Calculated properties

compound; space group; system; theory; remark; result; expt.
polar orthorhombic (Pca21) ZrO2 with Sr on 6.25% of the cation sites and Nb on 12.5% of the cation sites; -; stress-free, one quasi-random Zr26Nb4Sr2O64 cell, single domain, axis 1 the long one and 3 along the polarization as counted from fluorite; LDA; not checked against measurements; "stiffness matrix element C44 76 GPa; stiffness matrix element C55 75 GPa; stiffness matrix element C66 107 GPa"; -
Si(111) whose top-layer Si atoms each carry one H; -; "etch step Cl2(g) → Cl (on a further Si) + Cl (on a further Si), with the surface's Si-Si and Si-Si parted, and Si-H formed (the first reaction of Cl2 near the Si-Si back bond of (*Si)2SiCl2; once the site has reacted with 1 HCl), surface area of 1.15 nm² per cell"; r2SCAN+rVV10; -; "Cl-Cl interatomic distance at the saddle point, a bond the reaction breaks 2.44 Å; lower bound for the TS imaginary mode (magnitude) 356 1/cm"; -
beta-gallium(III) oxide; -; Li–Be defect pair (Li_{Ga}–Be_{Ga}), charge 0, spin 1/2, on the Ga site with 4 O at a mean 1.84 Å and the Ga site with 4 O at a mean 1.84 Å, about C1 symmetry, nucleus: Ga with 4 O at 1.82 to 1.87 Å, 1.87 Å from the atom with the most spin; DD-PBE0 on HSE06 geometries; -; "⁶⁹Ga quadrupole coupling constant -21.1 MHz; local spin population from Voronoi analysis -0.004 electrons"; -
short-circuited IrO2(101)/ZnO(0001)/IrO2(101) capacitor with a wurtzite film and O-terminated electrodes; -; 8 cation planes thick, rutile IrO2 strained to fit the film, abrupt single-domain model; PBEsol with a finer k-mesh on r2SCAN+rVV10 geometries; "the same calculation in r2SCAN+rVV10 missed its lab check; sensitive to spin; a band edge is near the Fermi level in r2SCAN+rVV10, so carriers may spill into the film; includes any change in the interface's bonding"; change in electron Schottky barrier height on polarization reversal (P away from minus toward the electrode) 0.59 eV; -
Ga vacancy with extra H near the interface of a-HfO2 deposited on a-InGaZnO4; -; in the amorphous InGaZnO4, 1.0 Å away from interface 1; r2SCAN; "one site in one model; includes a wider rearrangement of the stack; an unsure charge correction; its depth differs with its charge; not checked against measurements"; passivation energy with respect to molecular H2 for EF at midgap of amorphous InGaZnO4 (exothermic < 0) -2.10 eV; -
CF4(ads) → CF3(ads) + F(ads) on the Rh(100) surface; -; -; RPBE//rev-vdW-DF2; not checked against measurements; reaction energy with each species adsorbed separately 0.04 eV; -
aqueous-phase scission of the silicon–oxygen bond in Si(OH)2F-OSiH3 (a molecular model for SiO2) by H3PO4; -; associative attack at 1 molar etchant, with 6 more water molecules included explicitly; LC-ωPBE-D3(BJ)/SMD//B3LYP-D4; "this method missed its lab check; the change with temperature is unreliable"; "log₁₀(k_TST/s⁻¹) per bond (80 °C, [etchant] = 1 M) 1.8; log₁₀(k_TST/s⁻¹) per bond (160 °C, [etchant] = 1 M) 1.8"; -
pristine (111) facet of Ir; -; ordered monolayer of the amine C18H39N (R-NH2 → RNH2*, R = octadecyl), coverage 3.93 molecules nm⁻², 1 per surface cell; rev-vdW-DF2; not checked against measurements; work function of the bare surface 5.78 eV; -
gas-phase reaction between Ta(N(CH3)2)5 and SiH2Cl2 that forms TaH(N(CH3)2)4 and SiHCl2N(CH3)2; -; -; ωB97M-V//ωB97X-D3(BJ); not checked against measurements; "ΔH of reaction at 298 K -12.7 kJ mol⁻¹; reaction Gibbs energy ΔrG at 100 °C and 1 bar -26.8 kJ mol⁻¹; reaction Gibbs energy ΔrG at 200 °C and 1 bar -29.7 kJ mol⁻¹; reaction Gibbs energy ΔrG at 300 °C and 1 bar -32.5 kJ mol⁻¹; reaction Gibbs energy ΔrG at 400 °C and 1 bar -35.2 kJ mol⁻¹"; -
anatase TiO2(001) fluorinated to 4.7 terminal F per nm², following replacement of 3.1 O per nm² with 2 F apiece; -; surface area of 1.28 nm² per cell; r2SCAN+rVV10; a rebuilt layer, which a real surface needn't reach; "⟨q_Bader⟩, added F, CN_Ti = 2 -0.72 e; d(F-Ti), mean for added F bonded to 2 Ti 1.982 Å"; -
dissociation of Nb(CH3)3Cl2* into Nb(CH3)2Cl2* and CH3* on the Si-terminated NbSi2(10-12) slab precovered by CH3 at 6.5 per nm²; -; in-plane cell area 1.53 nm²; harmonic transition-state theory on optB88-vdW//rev-vdW-DF2; "the same calculation in rev-vdW-DF2 missed its lab check on clean surfaces' barriers; the barrier may be far too high, as the path may not begin at the reactant's lowest pose; the saddle has no imaginary mode on a rigid slab; the surface itself rearranges; the layer rearranges into a higher form than its reference, and a lower one may exist; may include a further rebuilding of the surface; may be too fast, as any rise to the separated fragments isn't counted"; log10 of the probability of reaction per impinging gas molecule at 300 °C, provided the layer does not block it -19.3; -
zirconium mononitride; Fm-3m, #225; Ga at the Zr position (Ga_{Zr}), element-rich limits at μi = μi(pure element) or where a vacancy formation energy reaches zero, other compounds neglected; r2SCAN; not checked against measurements; "dissolution energy of Ga from bulk Ga (Zr-rich) 4.19 eV; dissolution energy of Ga from bulk Ga (N-rich) 1.98 eV"; -
Fe interstitial near the Si(001) interface with Si4O5N2; -; 0.2 Å into the Si from interface 2, bonded to 1 N + 4 Si at charge +2, bonded to 1 N + 5 Si at charge -1; HSE06; one site in one model; "net spin moment, q = -1 3 μB; nearest-neighbor distance of the Fe atom, to N, charge state -1 2.186 Å; q_IAO(Fe), charge state -1 0.55 e; highest Hirshfeld atomic spin density, on Fe, q = -1 2.47 μB"; -
amorphous-phase Zn2SiO4; -; reaction Zn-O + HF → Zn-F + H-O of one molecule with one Zn-O bond, one representative scissile bond (1.95 Å), attacked Zn centre bound to 4 O, leaving-group O bound to 1 Si and 2 Zn at 109° and 135° to the scissile bond; transition-state theory on r2SCAN+rVV10; "not checked against measurements; a learned potential made the glass; other bonds change too; may be several orders of magnitude too high; the search is unsure in glasses with a metal; rough, as the saddle's unstable mode wasn't resolved; the attacked bond doesn't fully break; a higher saddle may lie on the way; no tunnelling or back reaction"; log₁₀ of the pseudo-first-order rate constant per bond in s⁻¹, in equilibrium with gas at 1 bar and 25 °C -5.5; -
HfO2 (amorphous) on WSe2 (monolayer); -; "O atom (bonded to 3 Hf at 1.98 to 2.15 Å; 5.1 Å from the defect's centre; 3.3 Å into the amorphous HfO2 from the interface) at a Se vacancy with added 2 F (charge 0; 1.3 Å into the monolayer WSe2 from the interface) in a stack"; r2SCAN ΔSCF on HSE06+D3(BJ) geometries; "atoms' shifts narrowly missed their lab check; one small model of the interface"; O 1s core-level shift with respect to the mean binding energy in the interior of a-HfO2 without the defect -0.01 eV; -
diamond-cubic Ge; Fd-3m; Cd on Ge's site, in its lowest form at each charge; HSE06; -; "trap level Et − Ev (1-/2-) 0.26 eV; pressure dependence of the (-1/-2) level above EV, d(ET − EV)/dP 9 meV/GPa; rate of change with pressure of EC − ET for the (-1/-2) level 41 meV/GPa"; Ge (Fd-3m): defect level above the valence band = 0.06 eV (for Cd, double acceptor, first ionization)
Si-doped Σ11 (332)[1-10] symmetric tilt grain boundary in fcc Cu; -; one segregated atom for every 1.20 nm² of boundary; RPBE; only its sign in r2SCAN was checked against measurements; Rice-Wang change in work of separation per solute atom, solute left in its as-cleaved position (negative if embrittling) -0.08 eV; -
α-quartz SiO2 (0001), 9.7 F/nm²; -; etch step (*O)2SiF2 + CF3(g) → (*O)SiF2(CF3) + *O• (CF3• breaking the Si-O back bond, from the Si side), surface area of 1.44 nm² per cell; HSE06-D3(BJ)//r2SCAN+rVV10; "this method missed its lab check on barriers; semilocal DFT tends to lower or remove radicals' barriers"; "intrinsic activation energy (relative to the adsorbed reactant) 2.91 eV; ΔETS (relative to the separated reactants) 2.80 eV; transition-state energy relative to the final state, ETS − EFS 0.17 eV; highest overall barrier between any state and a later state on the energy profile 2.91 eV"; -
reaction Ni(EtCp)2* → Ni(cyclo[C(CHCH3)CHCHCHCH])(EtCp)* + H* on Al/Ni-terminated NiAl(110) precovered with 7.3 CH3 per nm²; -; in-plane cell area 1.64 nm²; harmonic transition-state theory on optB88-vdW//rev-vdW-DF2; "the same calculation in rev-vdW-DF2 missed its lab check on clean surfaces' barriers; may be too fast, as any rise to the separated fragments isn't counted"; "lg(k_fwd/s⁻¹) at 200 °C 2.2; lg(k_fwd/s⁻¹) at 300 °C 4.0; lg(k_fwd/s⁻¹) at 400 °C 5.3; log10 of the probability of reaction per impinging gas molecule at 300 °C, provided the layer does not block it -6.9"; -
α-In2Se3-type monolayer of Al2SeTe2 (Se-Al-Te-Al-Te from the bottom); -; reversed state with the fourfold cation uppermost, in-plane lattice held at the polar value, polar state having the fourfold cation beneath; r2SCAN+rVV10; not checked against measurements; "relative energy with respect to the polar structure 81.90 meV per 5-atom cell; vacuum-to-vacuum electrostatic potential step (top minus bottom) 1.766 V"; -
a Zn vacancy with added 2 H near the interface of amorphous Al2O3 on ZnO(11-20); -; 2.3 Å into the ZnO from interface 1; HSE06; "one site in one model; a metastable level; this method missed its lab check"; "(+2/+1) charge transition level above the VBM of ZnO 1.31 eV; (+1/0) charge transition level above the VBM of ZnO 0.40 eV"; -
clean (0001) surface of β-Si3N4; -; "C atom (in C2H6N; bonded to 3 H and N; 2.3 Å above the adsorbate-free surface's top heavy atom) of reacted Ti(NMe2)4 (split into C6H18N3Ti (on N and Si) and C2H6N (on Si)), adsorption density 0.67 nm⁻²"; HSE06 ΔSCF on r2SCAN+rVV10 geometries; "its lab check passed, but had no case like this; the surface is metastable, as it has a lower form; other products may be lower"; binding energy Eb of the carbon 1s level with respect to the vacuum level of the surface without adsorbates (calibrated to one measured line) 291.01 eV; -
pristine Ru(0001) slab; -; "band of the in-plane vibration of H bonded to three Ru (mixed with the bend of NH bonded to three Ru; 2 modes per cell) at the reacting site after the step NH2* → NH* + H* (earlier: NH2 is adsorbed alone), in-plane cell area of 1.0 nm²"; r2SCAN+rVV10; "such values missed their lab check in r2SCAN+rVV10; the product may have lower forms"; "intensity-weighted mean harmonic frequency 732 1/cm; harmonic wavenumber after deuteration (H → D) 517 1/cm"; -
α-aluminum oxide; R-3c, #167; vanadium at the Al position, charge +1, spin 1/2, about C1 symmetry, nucleus: O with 3 Al at 1.87 to 2.00 Å and 1 V at 2.00 Å, 2.0 Å from the atom with the most spin; PBEsol on HSE06 geometries; -; "isotropic hyperfine parameter a for ¹⁷O -0.07 MHz; A_dip(¹⁷O) (A∥ = A_iso + 2A_dip) -3.47 MHz; ¹⁷O nuclear quadrupole coupling e²Qq/h 2.67 MHz; local spin population from Voronoi analysis 0.018 electrons"; -
SiO2 on Si(001); -; Si dangling bond (backed by three Si, a centre of the Pb family) with added H near the interface, 1.0 Å into the Si from interface 1; HSE06; "one site in one model; shallow levels aren't counted; a lower structure may be missing"; thermodynamically stable charge state across the entire band gap of Si 0.00 e; -
HfZrO4; Pc; S on O's site, on the O site with 2 Hf + 1 Zr neighbours at a mean 2.11 Å, net spin 0 μB at charge +2 and 1 μB at charge +1, in a metastable form at charge +1; DD-r2SCAN; one charge is never the lowest (negative U); "total mass-weighted distortion ΔQ (+2/+1) 6.02 amu^½ Å; largest atomic displacement between the +2 and +1 charge states 0.72 Å"; -
bare (111) surface of cubic bixbyite In2O3; -; N atom (bonded to 2 C and Hf) of intact adsorbed HfCp(NMe2)3, adsorption density 0.56 nm⁻²; PBEsol ΔSCF on r2SCAN+rVV10 geometries; "its lab check passed, but had no case like this; at best metastable, as a reacted form is lower"; binding energy Eb of the nitrogen 1s level with respect to the vacuum level of the surface without adsorbates (calibrated to one measured line) 403.00 eV; -
C-type yttria; -; Cu at the Y position (Cu_{Y}), charge -1, spin 1/2, on the Y site with 6 O at a mean 2.28 Å, about C1 symmetry, nucleus: Cu with 4 O at 1.96 to 2.13 Å, part of the defect and with the most spin; DD-PBE0 on HSE06 geometries; not checked against measurements; ⁶³Cu quadrupole coupling constant CQ 90.6 MHz; -
Zn,Mo co-doped antipolar orthorhombic Pbca ZrO2 with 6.25% Zn and 6.25% Mo on the cation sites; -; zero external stress, random alloy modelled by one Zr28Zn2Mo2O64 SQS; r2SCAN+rVV10; not checked against measurements; "minimum pseudocubic lattice parameter 5.009 Å; middle pseudocubic lattice parameter 5.071 Å; length of the longest pseudocubic cell edge 5.236 Å"; -
polar orthorhombic (Pca21) Hf0.5Zr0.5O2 with Ba on 3.12% of the cation sites and Ta on 6.25% of the cation sites; -; stress-free, one quasi-random Zr15Hf14Ta2BaO64 cell, uniform polarization reversal with oxygen crossing the cation planes, through Pbcm; LDA; not checked against measurements; "switching barrier Eb 128.7 meV per formula unit; energy difference between the reversed and initial states at fixed dopant positions -0.8 meV per formula unit; Ps = ΔP/2 along the c axis 65.9 μC/cm²"; -
gas-phase protolysis Al(CH3CH(CH3)O)(CH3)2 + HBr → Al(CH3)2Br + CH3CH(CH3)OH; -; -; ωB97X-D3(BJ); -; "R_Al–O (reacting bond in reactant 1) 1.70 Å; Mayer bond order of the first reactant's reacting aluminum–oxygen bond 1.14; Hirshfeld partial charge on the Al atom of the first reactant 0.61 e; length of the reacting H–Br bond in the second reactant 1.42 Å; Mayer bond order in reactant 2 of the H–Br bond involved in the reaction 0.99"; -
a-SiOCN (11 at.% H, Si40O40N18C10H14 supercell); -; reaction Si-N + CH3OH → Si-OCH3 + H-N of one molecule with one Si-N bond, one representative scissile bond of 1.74 Å making angles of 107° and 124° at N, first shells: 2 O and 2 N around the attacked Si, 3 Si around the leaving N; transition-state theory on r2SCAN+rVV10; "not checked against measurements; the glass is a bond-switching model; no tunnelling or back reaction"; "common logarithm of the preexponential factor A in s⁻¹ (T = 25 °C, zero-point contribution included) 11.8; lg k at 400 °C (rate constant k in s⁻¹, reactant molecule already beside the bond) -7.7; log₁₀ of the pseudo-first-order rate constant per bond in s⁻¹, in equilibrium with gas at 1 bar and 400 °C -9.9; common logarithm of the preexponential factor A in s⁻¹ (T = 400 °C, zero-point contribution included) 11.1; lg k at 900 °C (rate constant k in s⁻¹, reactant molecule already beside the bond) 0.0; log₁₀ of the pseudo-first-order rate constant per bond in s⁻¹, in equilibrium with gas at 1 bar and 900 °C -4.1"; -